fluorinated anatase TiO2(101), with 10.3 F per nm², reaction Ti* + 4 F* + 3 HI(g) → Ti vacancy + TiFI3(g) + 3 HF(g) at a top Ti atom (originally bonded to 4 O and 2 F), 1.16 nm² cell
functional: r2SCAN+rVV10
remark: this method missed its lab check on which materials etch
overall reaction energy per removed atom: 4.50 eV

orthorhombic dicobalt silicide (Co2Si) [Pnma, #62], Co lattice sites left vacant at random, 6.2 defects per 100 total sites or 9% of Co sites, initial moments parallel, no phonons, isotropic average, spin-up and spin-down conductivities summed
functional: LDA + Kubo-Greenwood on PBEsol geometries
remark: may be somewhat high, as the method gives the perfect crystal a resistivity too; spin mixing could raise it; unreliable and perhaps mostly an artifact, as the method gives even the perfect crystal a sizable resistivity; the host has few or slow carriers, so it may be off severalfold; any ferromagnetism of this host is weak, and may not be real
residual resistivity ρ0: 134 μΩ·cm
specific residual resistivity of the defects ρ0/c: 21 μΩ cm per % of sites

cubic ScAl [Pm-3m, #221], Ti_Sc
functional: optB86b-vdW on r2SCAN geometries
remark: not checked against measurements
solution energy of Ti relative to bulk Ti and bulk Sc: 0.61 eV

uncovered (110) face of tungsten, surface W atom (bonded to H and 10 W, and to C of the adsorbate; level with the adsorbate-free surface's top heavy atom; one of 5 alike) beside the adsorbed product of the step AlMe* → Al* + Me* (earlier: AlMe3 monomer dissociates at its bond to Me, then the fragment gives Me to the face), surface coverage 0.88 nm⁻²
functional: r2SCAN ΔSCF on r2SCAN+rVV10 geometries
remark: its lab check passed, but had no case like this; the product may have lower forms
W 4f7/2 BE (vs. EF, one-point calibration to experiment): 31.23 eV
ΔBE(W 4f7/2) vs. the substrate peak: -0.16 eV
W 4f7/2 CLS in the initial-state approximation, relative to the substrate peak: 0.01 eV
W 4f7/2 final-state shift vs. the substrate line: -0.17 eV

reaction MoCl4* → MoCl3* + Cl* on Si-terminated Mo3Si(110) precovered with 7.4 Cl per nm², supercell area of 1.35 nm²
functional: rev-vdW-DF2
remark: the layer rearranges into a higher form than its reference, and a lower one may exist
stretched Mo-Cl bond length in the TS geometry (bond breaking): 2.42 Å
ν_imag of the transition state (magnitude, slab frozen): 31 cm⁻¹
net atomic Bader charges summed over the adsorbate in the transition state: -0.91 e
E_ZPE(TS) − E_ZPE(IS): 0.00 eV

amorphous In-Ga oxide (In:Ga = 2:1), Ga atom (neighbours O at 1.81, 1.86, 1.92 and 1.97 Å; nearest metal Ga at 2.85 Å; 3.72 Å from the defect) at an O vacancy (charge +2; the missing O was bonded to 2 In and 1 Ga; nearest metals Ga at 2.0 Å, In at 2.3 Å, In at 2.5 Å, Ga at 2.7 Å and In at 3.0 Å)
functional: r²SCAN
remark: not checked against measurements; a learned potential made the glass; without the cell's charged background, about 0.2 eV higher per unit of positive charge; with the core hole its sign may differ
ΔEB(Ga 1s, initial state) with respect to the pristine-film Ga average: 0.41 eV
Ga 1s binding energy shift in the initial-state approximation, relative to the same atom without the defect: 0.59 eV

SiO2 on diamond(111), Si atom (bonded to 4 O at 1.60 to 1.62 Å; 4.4 Å into the amorphous SiO2 from the interface) in a stack
functional: PBEsol ΔSCF on HSE06 geometries
remark: atoms' shifts narrowly missed their lab check; one small model of the interface; the frozen core made Si's shifts 12% too large in test molecules
Si 2p binding energy shift relative to the average inside the amorphous SiO2: -0.14 eV
initial-state component of the silicon 2p chemical shift from the mean peak position inside the amorphous SiO2: -0.13 eV
electronic relaxation contribution to the Si 2p BE shift from the average over interior silicon atoms of the amorphous SiO2: -0.01 eV

Ga-Zn-O in the amorphous phase (Ga:Zn at. ratio 2:1), O atom (neighbours Ga at 1.82 Å (which has 4 O), Ga at 1.94 Å (4 O), Ga at 1.95 Å (4 O); 1.69 Å from the defect) at an O vacancy (charge +2; the missing O was bonded to 2 Ga and 1 Zn; nearest metals Ga at 1.9 Å, Ga at 2.1 Å, Zn at 2.5 Å, Ga at 3.4 Å and Ga at 3.5 Å)
functional: r2SCAN ΔSCF
remark: not checked against measurements; a learned potential made the glass; without the cell's charged background, about 0.2 eV higher per unit of positive charge
O 1s binding energy relative to the average for oxygen in the defect-free film: 1.26 eV

cubic niobium mononitride (NbN) [Fm-3m, #225], fully relaxed (111)[-1-12] shear deformation
functional: r²SCAN
remark: in r2SCAN the structure is unstable, or nearly so, even before it's strained
shear stress based on instantaneous area at a shear strain γ of 35%: 23.3 GPa

monoclinic hafnia [P2_1/c, #14], Nb_Hf–F_O complex, charge +1, spin 1/2, on the O site with 3 Hf at a mean 2.08 Å, about C1 symmetry, nucleus: O with 1 Nb at 2.14 Å and 3 Hf at 2.14 to 2.26 Å, 2.14 Å from the atom with the most spin
functional: r2SCAN on HSE06 geometries
quadrupolar coupling constant χ of oxygen-17: -1.05 MHz
spin density integrated over the atom's Voronoi cell: 0.033 electrons

gaseous FeF2(CO)3, name: tricarbonyldifluoroiron
functional: G0W0@ωB97X-D3(BJ)//ωB97X-D3(BJ)
remark: not checked against measurements
negative of the energy of occupied level 1 relative to vacuum, counted from the highest, degenerate levels grouped: 8.5 eV
negative of the energy of occupied level 2 relative to vacuum, counted from the highest, degenerate levels grouped: 10.0 eV
negative of the energy of occupied level 3 relative to vacuum, counted from the highest, degenerate levels grouped: 11.4 eV
negative of the energy of occupied level 4 relative to vacuum, counted from the highest, degenerate levels grouped: 11.4 eV
negative of the energy of occupied level 5 relative to vacuum, counted from the highest, degenerate levels grouped: 11.9 eV
negative of the energy of occupied level 6 relative to vacuum, counted from the highest, degenerate levels grouped: 12.2 eV

In-Zn-O in the amorphous phase (In:Zn at. ratio 1:2), O atom (of a hydroxyl; neighbours Zn at 1.99 Å (which has 4 O), Zn at 2.00 Å (4 O), Zn at 2.15 Å (4 O); H at 0.987 Å; 0.99 Å from the defect) at interstitial H (charge +1; as a hydroxyl; nearest metals Zn at 2.3 Å, Zn at 2.5 Å, Zn at 2.5 Å, In at 2.6 Å and Zn at 2.7 Å)
functional: LAK with a full core hole on r2SCAN geometries
remark: such values missed their lab check; a learned potential made the glass
O K-edge absorption onset shift relative to the same atom without the defect: 2.15 eV
O K-edge absorption centroid shift relative to the same atom without the defect: 1.16 eV

Si–O bond-breaking reaction of H3PO4 with the aluminum silicate cluster SiF3-OAl(OH)2(H2O) in water, extra explicit waters: 3, etchant: 1 M, mechanism: associative
functional: B3LYP-D4/C-PCM
remark: this method missed its lab check; the metal has fewer neighbors than in many solids, so may react far more easily than its film; the metal may hold too few waters; forms with a further bridge, which can be much lower, were left out
Gibbs free energy increase at 25 °C between the two points that define the ωB97M-V barrier: 51.1 kJ/mol

one H sitting in an O vacancy of amorphous In-Sn oxide having In:Sn = 5:1, net charge +1, bond lengths: H-In 1.84/2.23 Å, H-Sn 2.30 Å, closest H-O contact: 2.54 Å
functional: r²SCAN
remark: a learned potential made the glass; this method's wavenumbers just missed their lab check
highest harmonic wavenumber of H: 1416 cm⁻¹
net atomic charge of H from Bader analysis: -0.47 e

hydroxylated β-Ga2O3(010), with 5.8 terminal OH and 5.8 bridging OH per nm², surface O atom (bonded to H and Ga, and to Ga of the adsorbate; 0.3 Å below the adsorbate-free surface's top heavy atom; one of 2 alike) beside the adsorbed product of the step O-GaMe2* → O-Ga(CH2)* + CH4 (earlier: GaMe3 binds at O-H and loses Me as CH4), coverage 0.73 per nm²
functional: r2SCAN+rVV10
remark: the product may have lower forms
O–H bond length: 0.96 Å
O–Ga bond length: 1.97 Å
length of the O-Ga bond to the adsorbed species: 1.96 Å

atomic S on the Si-terminated C49-TiSi2(021) surface, axes a < c < b, 1.2 S atoms/nm², most stable site
functional: RPBE on rescaled rev-vdW-DF2 geometries
remark: the same calculation in rev-vdW-DF2 missed its lab check on pure metals; the real surface would probably be partly covered by its own adatoms
adsorption energy of S relative to H2S(g) − H2(g) (negative = exothermic): -1.48 eV

pristine Ge(100) in the p(2×2) buckled-dimer reconstruction after an uptake of 6.3 HF nm⁻², recoil ejection of HF from the surface, 0 K, 1.28 nm² cell, kick of HF as one unit along the outward surface normal, not covalently bound, F outermost
functional: r²SCAN
F-H interatomic distance within the group, before the kick: 0.98 Å
H-F distance at its nearest contact with the surface (before the kick): 1.46 Å
total Bader charge of the group before recoil: 0.00 e
net atomic charge from Bader analysis of the F atom about to be kicked: -0.79 e

oxygen vacancy near the GeO2/Ge(001) interface, 2.1 Å into the amorphous GeO2 from interface 1, total charge 0, reaction: Ge-Ge + HF → Ge-F + H-Ge
functional: HSE06 + transition-state theory with a kT/h prefactor
remark: one path at one site in one model; the reactants have a lower arrangement; not checked against measurements
order of magnitude, log10(k/s⁻¹), of the forward rate with zero-point vibrational energy correction at 125 °C: -12.6
order of magnitude, log10(k/s⁻¹), of the forward rate with zero-point vibrational energy correction at 400 °C: -1.9

SiH2I2(ads) → SiHI2(ads) + H(ads) over EtCp-precovered (1.9 per nm²) Co/Si-terminated CoSi(100), supercell area of 1.56 nm²
functional: optB88-vdW//rev-vdW-DF2
remark: the same calculation in rev-vdW-DF2 missed its lab check on clean surfaces' barriers
activation energy of the reverse reaction from the separately adsorbed products: 0.31 eV
ETS relative to the gas-phase reactant: -2.12 eV

aluminium fluoride (AlF3), Al primary knock-on atom (PKA), α-AlF3 structure, struck atom bonded to 6 F, 176-atom cell, T = 0 K, recoil along [-0.73 1 -0.27 0.68] (four-index hexagonal axes), 43° off the nearest bond vector, passing 0.8 Å from the F atom 3.6 Å ahead, one 29.7 eV recoil run
functional: PBEsol on r2SCAN geometries
remark: not checked against measurements
maximum potential energy along the trajectory relative to the perfect crystal: 20.15 eV

interstitial hydrogen close to the interface between Al2O3 and In0.5Ga0.5As(110), 8.0 Å into the In0.5Ga0.5As from interface 2, the lower (110) face of In0.5Ga0.5As against Al2O3, bonded to 1 As at charge +1, bonded to 1 Ga at charge -1, Fermi level at the VBM of In0.5Ga0.5As, against H2 molecules
functional: HISS
remark: one site in one model; not checked against measurements
formation energy of the +1 charge state: 0.55 eV
formation energy of the 0 charge state: 1.80 eV
formation energy of the -1 charge state: 2.37 eV

elementary step CH3OH(ad) → CH3O(ad) + H(ad) on acac-modified Ru(10-15) (ligand density 1.8 nm⁻²), 1.69 nm² cell, acac: acetylacetonate
functional: rev-vdW-DF2
remark: this method missed its lab check on clean surfaces' barriers; the barrier may be too high, as the path starts above the reactants' lowest state; the clean surface's cell may differ in width
transition-state energy relative to that on the clean surface, both referenced to the gas phase: 0.37 eV

wurtzite AlN(0001) thin-film capacitor with its top and bottom Pt(111) electrodes shorted together, 8 cation planes thick, fcc Pt strained to fit the film, abrupt single-domain model, with 1/3 N added for each outermost cation at its top interface, polarized away from the top interface
functional: TASK on r2SCAN+rVV10 geometries
remark: the same calculation in HSE06 missed its lab check; an electrode reconstructed
Φn (P pointing away from the interface): 3.42 eV
electron barrier Φe at the interface with positive bound polarization charge: 4.43 eV
φBp at the interface where P points from the electrode into the film: 2.62 eV
hole injection barrier at the electrode to which the polarization points: 1.61 eV

substitutional Mo on the N site (Mo_N) in freestanding monolayer h-BN
functional: HSE06
remark: depends on the cell's size; a lower bound, as the guest's own compounds aren't counted; not checked against measurements
ΔEf, neutral charge state, B-rich, Mo supplied by bcc Mo: 7.27 eV
ΔEf, neutral charge state, N-rich, Mo supplied by bcc Mo: 9.94 eV